Hf2Zr6Ta2O21 (space group Ima2), (100) surface by r2SCAN meta-GGA (remark: may be polar) → surface energy per unit area 2.62 J/m²
YNi2InO7(112) surface (space group No. 74), non-spin-polarized by r2SCAN+U (remark: may be polar) → surface energy per unit area 1.70 J/m²
Ag2GeTe3(33-1) surface (space group No. 9) by r2SCAN+rVV10 (remark: may be polar) → surface energy per unit area 0.42 J/m²
Mg2PdZnGe2(111) surface (space group No. 115) by r2SCAN meta-GGA → surface energy per unit area 0.87 J/m²
MgCrCo2P2(10-1) surface (space group No. 11) by r2SCAN meta-GGA → surface energy per unit area 1.48 J/m²
Nb3W(103) surface (space group No. 71) by r2SCAN meta-GGA → surface energy per unit area 2.78 J/m²
Ti3N(21-31) surface (space group No. 182) by r2SCAN meta-GGA → surface energy per unit area 2.49 J/m²
ZnGaSbTe (space group R3m), (01-15) surface by r2SCAN+rVV10 (remark: may be polar) → surface energy per unit area 0.72 J/m²